Calculated properties

At the DFT (r2SCAN) level, LaNb<sub>2</sub>O<sub>6</sub>(111) in Pmma (remark: perhaps lowered by a distortion) shows a surface energy of 1.0 J/m². At the DFT (r2SCAN) level, Lu<sub>2</sub>Sc<sub>3</sub>O<sub>7</sub> in C2/m shows a shear modulus of 106 GPa and a Young's modulus of 268 GPa. According to DFT (r2SCAN), TiTaFeCoAs<sub>2</sub> in Pmm2 has a volume of 15 Å³ per atom. At the DFT (r2SCAN) level, NaRuSi in P4/nmm shows a density of 4.34 g/cm³, a cohesive energy of 4.35 eV/atom and a states at Fermi level of 0.383 per eV per atom.